First-principles data

Compound & Space group & Case & Functional & Remark & Result & experiment \\
\hline
Zn$_3$Hg$_2$S$_5$ & R3m & - & M08-SO & - & calculated minimum direct band gap 3.160 eV & - \\
CuWTi & I4mm & keeping the TiWAl lattice & HSE & - & density of states N(E) averaged over approximately E$_F$ ± 0.2 eV 0.768 states/eV per atom; average v$_F$ 3.414 10⁵ m/s & - \\
Co$_2$ScBSi & Fmm2 & - & WC & - & density of states N(E) averaged over approximately E$_F$ ± 0.4 eV 0.472 states/eV per atom & - \\
TlPdMg$_4$ & I422 & - & PET-OMat-S (machine-learned potential) & - & V/N 22 Å³ per atom & - \\
Mg5SeTe4 & I-4m2 & -3% biaxial strain in the (001) plane & PBEsol+SOC & - & strain energy 6.539 meV atom⁻¹; average of the two in-plane principal stresses (tension taken as positive) -1.137 GPa & - \\
hexagonal GaInO$_3$ & - & uniaxially strained by -1.5% along [11-20] & GGA-PBEsol & - & calculated minimum direct band gap 1.796 eV & unstrained GaInO3 (β-Ga2O3 type, C2/m): band gap 3.3 eV (approximate) \\
Ge$_2$Si$_3$ & R-3m & - & PBEsol+SOC & doubtful: it includes the strain energy of another functional's geometry & formation enthalpy 0.0 eV/atom & - \\
La4N3 & Pm-3m & - & HSE & - & isotropic Poisson ratio (VRH) 0.250; aggregate compressional wave velocity V$_P$ 5.329 km s⁻¹; aggregate shear-wave velocity V$_S$ 3.078 km s⁻¹; Debye temperature from elastic constants 369.9 K & - \\